DFT results

With r²SCAN, we obtain for the near-interface indium dangling bond (backed by two phosphorus atoms and one oxygen atom) in a stack of HfO2 on indium-terminated InP(001) (0.9 Å into the InP from interface 2, the lower cation-terminated (001) face of InP against HfO2, total charge +1, reaction: In-H + H on an anion → bare In + H2) (remark: one path at one site in one model; the start is hardly a minimum; not checked against measurements) a relative IS energy (reference: neutral dangling bond alone + H2 gas + hole at E_v of InP) of -0.86 eV.